According to PET-OMat-S (machine-learned potential), VNbO4 (Imm2) has a shear modulus (Hill average) of 22.58 GPa, a Young's modulus (Hill average) of 63.17 GPa, a Poisson's ratio (Hill average) of 0.399, a longitudinal speed of sound in a polycrystal of 6.657 km/s, a transverse speed of sound in a polycrystal of 2.731 km/s and an elastic Debye temperature of 344.9 K. At the SevenNet-0 (machine-learned potential) level, NaBiSeTe (R3m, no. 160) shows a shear modulus (Hill average) of 12.69 GPa, a Young's modulus (Hill average) of 33.27 GPa, an elastic constant C11 of 51.44 GPa, an elastic constant C12 of 21.95 GPa, an elastic constant C13 of 20.18 GPa and an elastic constant C33 of 39.63 GPa. According to PET-MAD-S 1.6 (machine-learned potential), ordered Zn0.25Cd0.75Te0.5Se0.5 (Fmm2, no. 42) has a shear modulus (Hill average) of 17.13 GPa, a Young's modulus (Hill average) of 45.54 GPa, a highest zone-centre vibration of the computed cell of 190.2 cm⁻¹, an energy of mixing from Cd2TeSe and Zn2TeSe in the P-4m2 structure of 3.150 meV/atom, a Poisson's ratio (Hill average) of 0.329 and a longitudinal speed of sound in a polycrystal of 3.464 km/s. According to Stillinger-Weber (force field), ordered ZnSe0.375S0.125Te0.5 (I-4m2, no. 119) has a shear modulus (Hill average) of 32.30 GPa, a Young's modulus (Hill average) of 85.22 GPa, a highest zone-centre vibration of the computed cell of 402.1 cm⁻¹, an energy of mixing from Zn2SeTe and Zn2STe in the P-4m2 structure of 1.543 meV/atom, a Poisson's ratio (Hill average) of 0.319 and a longitudinal speed of sound in a polycrystal of 4.770 km/s. According to SevenNet-0 (machine-learned potential), MnFe5 (C2/m, no. 12) has a shear modulus (Hill average) of 55.67 GPa and a Young's modulus (Hill average) of 134.5 GPa. At the LDA level, SnSi2CGe2 (P3m1, no. 156) (remark: doubtful) shows a shear modulus (Hill average) of 55.26 GPa, a Young's modulus (Hill average) of 139.5 GPa, an elastic constant C11 of 173.2 GPa, an elastic constant C12 of 72.06 GPa, an elastic constant C13 of 43.11 GPa and an elastic constant C33 of 217.9 GPa. At the MACE-MPA-0 (machine-learned potential) level, ScIn3O6 (R3) shows a shear modulus (Hill average) of 64.80 GPa, a Young's modulus (Hill average) of 170.8 GPa, a highest zone-centre vibration of the computed cell of 584.1 cm⁻¹, an energy of mixing from In2O3 and Sc2O3 in the R-3c structure of 14.89 meV/atom, a Poisson's ratio (Hill average) of 0.318 and a longitudinal speed of sound in a polycrystal of 6.239 km/s. At the EAM (force field) level, L12 AgAu3 (Pm-3m, no. 221) shows a shear modulus (Hill average) of 32.22 GPa, a Young's modulus (Hill average) of 90.43 GPa and an energy of mixing from Au and Ag in the Fm-3m structure of -3.974 meV/atom.